First-principles data

TASK gives H at an interstitial site near the interface between the WS2 monolayer and its amorphous HfO2 overlayer (at a depth of 0.4 Å inside the single-layer WS2 measured from interface 1, with 1 O bond(s) in the +1 charge state and 1 Hf bond(s) in the -1 charge state) (remark: one site in one model; one charge is only metastable; the same calculation in HSE06 missed its lab check) a transition level above valence band of monolayer WS2 (+1/0) of 3.86 eV.